DFT results

According to HSE06, Cd on the Hf site in monoclinic HfO<sub>2</sub> (spin magnetic moments of 1 and 0 μB in charge states +1 and 0, respectively) (remark: the same atoms are lower as another defect; the host also self-traps holes; such energies were too low in their lab check) has a vertical photoionization energy for hole emission from charge state +1 of 1.91 eV. According to DD-r²SCAN, B on the Si site neighboring a H interstitial in β-Si<sub>3</sub>N<sub>4</sub> [P6<sub>3</sub>/m, no. 176] (N↑ − N↓ equivalent to 0 μB at q = 0 and 1 μB at q = -1, higher-lying local minimum at q = 0) (remark: a lower electronic state was found; one charge is never the lowest (negative U); such values missed their lab check) has a vertical optical transition energy for electron ionization at q = -1 of 6.64 eV and a vertical emission energy for recombination of a valence band hole with the defect in charge state -1 of 0.31 eV. At the HISS level, a N interstitial in α-quartz SiO<sub>2</sub> [P3<sub>2</sub>21, no. 154] (N↑ − N↓ equivalent to 0 μB at q = -1 and 1 μB at q = -2, higher-lying local minimum at q = -1) (remark: a lower electronic state was found; one charge is never the lowest (negative U); such values missed their lab check) shows a vertical optical transition energy for electron ionization at q = -2 of 5.22 eV and a vertical emission energy for recombination of a valence band hole with the defect in charge state -2 of 3.76 eV. According to DD-r²SCAN, a C interstitial in beta-Ga<sub>2</sub>O<sub>3</sub> (spin magnetic moments of 0 and 1 μB in charge states +2 and +1, respectively) (remark: one charge is never the lowest (negative U); such values missed their lab check) has a vertical optical transition energy for electron ionization at q = +1 of 2.69 eV. At the HSE06 level, a vacancy on the O sublattice neighboring a vacancy on the O sublattice in indium gallium zinc oxide InGaZnO<sub>4</sub> [P2/m, no. 10] (ordered cations, at the O sites with nearest neighbours 2 Ga + 2 Zn (d<sub>avg</sub> = 1.99 Å) and 2 Ga + 2 Zn (d<sub>avg</sub> = 1.99 Å), spin moment 1 μB in the +1 charge state and 0 μB in the 0 charge state, with the +1 state in a metastable geometry) (remark: one charge is never the lowest (negative U); such energies were too low in their lab check) shows a vertical optical transition energy for electron ionization at q = 0 of 1.83 eV and a vertical emission energy for recombination of a valence band hole with the defect in charge state 0 of 1.19 eV.